Calculated properties

1. Au9Li2Cu in Cmmm, No. 65: SevenNet-l3i5 (machine-learned potential) minimum optical phonon frequency ω_min at the Γ point (imaginary modes negative) 51.19 cm⁻¹
2. SrAl2HfO6 in P-6m2, No. 187: PET-OMat-S (machine-learned potential) minimum optical phonon frequency ω_min at the Γ point (imaginary modes negative) -327.4 cm⁻¹
3. LiScNiSi in F-43m, No. 216: LDA minimum optical phonon frequency ω_min at the Γ point (imaginary modes negative) 223.4 cm⁻¹
4. SrSi2-type BaSi2, ε_biax = +1.5% in the (001) plane: SevenNet-0 (machine-learned potential) minimum optical phonon frequency ω_min at the Γ point (imaginary modes negative) 36.48 cm⁻¹